Computed values

crystal	symmetry	functional	result
Cr8 Ir1	I4/mmm	r2SCAN meta-GGA	theoretical E$_g$ (with SOC) 0.00 eV
CsRbSn2As2	P3m1	r2SCAN+rVV10	distance to the convex hull 5 meV per atom; cohesive energy of the solid 2.94 eV/atom; ρ$_{calc}$ 4.91 g/cm³; spin-orbit-corrected formation energy per atom -0.495 eV/atom
Br1 Lu1 O3 Te1	Pnma	r2SCAN meta-GGA	V$_{zz}$(Br) 8.66 ×10²¹ V/m²; bromine electric field gradient (EFG) asymmetry parameter 0.20; magnitude of C$_Q$(Br) 64.6 MHz; highest Br NQR frequency 32.5 MHz
Br1 P1 Sr1 Zn1	R-3m	r2SCAN+rVV10	magnitude of C$_Q$(Zn) 0.635 MHz; highest Zn NQR frequency 0.190 MHz; V$_{zz}$(P) -2.17 ×10²¹ V/m²; phosphorus electric field gradient (EFG) asymmetry parameter 0.00; V$_{zz}$(Br) 2.46 ×10²¹ V/m²; bromine electric field gradient (EFG) asymmetry parameter 0.00
Mn1 V3	Cmcm	r2SCAN meta-GGA	worst-axis ρ$_{0λ}$ 7.48 ×10⁻¹⁶ Ω m²
RaCo2P2	I4/mmm	r2SCAN meta-GGA	formation energy from the elements -0.78 eV/atom
Ge1 Mn1 Ta1	Pnma	r2SCAN meta-GGA	density of states at the Fermi level 0.33 per eV per atom
La1 Mg1 Pt1	P2$_1$/m	r2SCAN meta-GGA	nearest-neighbour Mg–Pt distance 2.76 angstrom; nearest-neighbour La–Pt distance 3.04 angstrom